When CrPt5 in Pm is calculated with HSEsol, the density of states within about 0.4 eV of the Fermi level is 0.717 states/eV per atom, the spin polarisation near the Fermi level is -1.36 % and the largest spin moment on one atom is 3.291 μB. When Hg$_{3}$Sn$_{3}$Se$_{2}$Te$_{4}$ in Cm is calculated with DFT-PBEsol, the density of states within about 0.4 eV of the Fermi level is 0.392 states/eV per atom. When Ti$_{8}$Si$_{2}$C$_{3}$N in Cm (+1.5% [001]/[010] shear strain) is calculated with DFT (r2SCAN), the density of states within about 0.4 eV of the Fermi level is 0.441 states/eV per atom, the energy relative to the unstrained cell is 1.344 meV/atom and the shear stress is 2.299 GPa. We ran DFT (r2SCAN) on SnInAu$_{6}$ in Fmmm and found that its density of states within about 0.4 eV of the Fermi level is 0.322 states/eV per atom. When TaPb2 in Fddd (+1% uniaxial strain along [010]) is calculated with DFT (r2SCAN), the density of states within about 0.4 eV of the Fermi level is 0.514 states/eV per atom, the energy relative to the unstrained cell is 1.019 meV/atom and the uniaxial stress, positive in tension is 1.216 GPa. When TiRe3S4Se4 in P3m1 is calculated with HSE06+D3(BJ), the density of states within about 0.4 eV of the Fermi level is 0.568 states/eV per atom. We ran hybrid DFT (HSE06) on BiPt$_{16}$As in C2/m and found that its density of states within about 0.4 eV of the Fermi level is 0.712 states/eV per atom. When AlW$_{5}$N$_{6}$ in P3m1 is calculated with DFT (r2SCAN), the density of states within about 0.4 eV of the Fermi level is 0.540 states/eV per atom, the shear modulus (Hill average) is 78.69 GPa, the Young's modulus (Hill average) is 216.9 GPa, the elastic constant C11 is 363.0 GPa, the elastic constant C12 is 234.6 GPa and the elastic constant C13 is 226.1 GPa. When Ni$_{4}$Rh$_{3}$PdAs$_{2}$P$_{2}$ in Pmm2 is calculated with DFT (r2SCAN), the density of states within about 0.4 eV of the Fermi level is 0.368 states/eV per atom and the energy relative to the I4mm order is 1.587 meV/atom. When Bi$_{2}$CuFeAg$_{2}$O$_{8}$ in P$\bar{4}$ is calculated with PBEsol+SOC, the density of states within about 0.4 eV of the Fermi level is 0.393 states/eV per atom, the largest spin moment on one atom is 2.618 μB and the largest orbital moment on one atom, in size is 0.023 μB. When ordered Sr$_{1.5}$Ca$_{1.5}$Zn in Pmm2 is calculated with DFT-PBEsol, the density of states within about 0.4 eV of the Fermi level is 0.971 states/eV per atom and the energy relative to the Pmma order is -0.187 meV/atom. We ran DFT-PBEsol on Nb$_{2}$SnPb$_{3}$O$_{9}$ in P4/mmm (P = 1.5 GPa) and found that its density of states within about 0.4 eV of the Fermi level is 0.290 states/eV per atom.